With PBE+D3(BJ), we obtain for a neutral sulfur vacancy in MoTiSSe₃ (P3m1) (24-site supercell) a density of states within about 0.4 eV of the Fermi level of 0.371 states/eV per atom. With LDA, we obtain for a neutral Zr vacancy in ZrPt3Si4 (Pm) (32-atom cell) a density of states within about 0.4 eV of the Fermi level of 0.443 states/eV per atom. With r2SCAN, we obtain for a neutral Al vacancy (next to 8 Al, 1 Nb, 1 Ti and 2 W) in TiNbW2Al12 (I4/mmm) (32-atom cell) a density of states within about 0.4 eV of the Fermi level of 0.250 states/eV per atom. With PBEsol, we obtain for substitutional carbon on the boron site in CrTiB₄ (P6/mmm) (x_C = 25%) a density of states within about 0.4 eV of the Fermi level of 0.530 states/eV per atom, a spin polarisation near the Fermi level of 33.37 %, a net spin moment of the cell of 1.918 μB and a largest spin moment on one atom of 1.731 μB. Calculations on silicon on a lattice site in hcp magnesium metal (x_Si = 2.78%) with PBEsol yield a density of states within about 0.4 eV of the Fermi level of 0.388 states/eV per atom. With PBE, we obtain for a neutral niobium antisite on the hafnium site in NbZrHfN₃ (I4mm) (30-site supercell) a density of states within about 0.4 eV of the Fermi level of 0.326 states/eV per atom. Calculations on a neutral nitrogen antisite on the carbon site in Hf₂CN (R3̄m) (28-site supercell) with r2SCAN yield a density of states within about 0.4 eV of the Fermi level of 0.222 states/eV per atom. Calculations on AgMg₂ (I4/mmm) with TPSS (remark: doubtful) yield a density of states within about 0.4 eV of the Fermi level of 0.220 states/eV per atom. Calculations on In substituting for Al in CuGaAl4O8 (F-43m) (1 in 8) with r2SCAN yield a density of states within about 0.4 eV of the Fermi level of 0.035 states/eV per atom. With PBEsol, we obtain for substitutional niobium on the zirconium site in ZrHf₃ (Pmm2) (x_Nb = 12.5%) a density of states within about 0.4 eV of the Fermi level of 0.982 states/eV per atom. With optB88-vdW, we obtain for a neutral tungsten antisite on the molybdenum site (site 1 of 2) in Mo₄WC₅ (Amm2) (30-site supercell) a density of states within about 0.4 eV of the Fermi level of 0.200 states/eV per atom. Calculations on W₂VN₃ (Amm2) with WC yield a density of states within about 0.4 eV of the Fermi level of 0.488 states/eV per atom. With PBEsol, we obtain for substitutional magnesium on the gallium site in Ga₂PtLi (Fm3̄m) (1 in every 16 substituted) a density of states within about 0.4 eV of the Fermi level of 0.237 states/eV per atom. Calculations on substitutional arsenic on the silicon site in Pd₂CaSi₂ (I4/mmm) (1 in every 10 substituted) with PBE yield a density of states within about 0.4 eV of the Fermi level of 0.498 states/eV per atom. Calculations on TaWS4 (P-6m2) with optB88-vdW yield a density of states within about 0.4 eV of the Fermi level of 0.349 states/eV per atom. With PW91, we obtain for MnNb₄C₂S₄ (P2/m) a density of states within about 0.4 eV of the Fermi level of 0.447 states/eV per atom, a spin polarisation near the Fermi level of -13.64 % and a largest spin moment on one atom of 1.542 μB. Calculations on substitutional phosphorus on the carbon site (site 1 of 4) in GeSi₂C₂Sn (P3m1) (1 in every 12 substituted) with LDA yield a density of states within about 0.4 eV of the Fermi level of 0.149 states/eV per atom. With PBE, we obtain for gold on a lattice site in Pt (platinum) (1 in every 27 substituted) a density of states within about 0.4 eV of the Fermi level of 1.460 states/eV per atom. With PBEsol, we obtain for substitutional silver on the titanium site in Ru₂NbTi (P4/mmm) (doped with 12.5% silver and biaxially strained by +1% in the (001) plane) (remark: doubtful) a density of states within about 0.4 eV of the Fermi level of 0.676 states/eV per atom. With r2SCAN, we obtain for Bi13O20 (I23) (remark: doubtful: the average over energy may be far from the value at the Fermi level itself, and can even change the other way) a density of states within about 0.4 eV of the Fermi level of 0.085 states/eV per atom. With GFN1-xTB (tight binding), we obtain for substitutional phosphorus on the selenium site (next to 3 Nb) in WNbS₂Se₂ (P3m1) (1 in every 8 substituted) a density of states within about 0.4 eV of the Fermi level of 0.599 states/eV per atom. Calculations on Ga substituting for Si in SrAl2Si2 (P-3m1) (1 in 12) with PBEsol yield a density of states within about 0.4 eV of the Fermi level of 0.206 states/eV per atom. Calculations on MoIn (Pm3̄m) with r2SCAN yield a density of states within about 0.4 eV of the Fermi level of 1.097 states/eV per atom. With PBE, we obtain for Ba2SrPt3Sb3 (R32) a density of states within about 0.4 eV of the Fermi level of 0.566 states/eV per atom, a shear modulus (Hill average) of 20.42 GPa, a Young's modulus (Hill average) of 54.79 GPa, a highest zone-centre vibration of the computed cell of 184.2 cm⁻¹, a Poisson's ratio (Hill average) of 0.342 and a longitudinal speed of sound in a polycrystal of 3.246 km/s.